Compound; Symmetry; System; Functional; Result
Y₃Sn₆N₁₁; #100; -; G0W0@r2SCAN; calculated G0W0 band gap 2.07 eV
BaYCuTe₃; #63; -; DFT-HSE06; "calculated lowest direct bandgap 1.50 eV; calculated band gap in the presence of spin-orbit coupling 0.90 eV"
Sr₃Sn₂Se₇; #14; -; r2SCAN+rVV10; magnetic moment 0.0 μB per atom
Y₂ZrN; #71; (001) facet; r2SCAN+rVV10; surface energy σ 1.1 J/m^2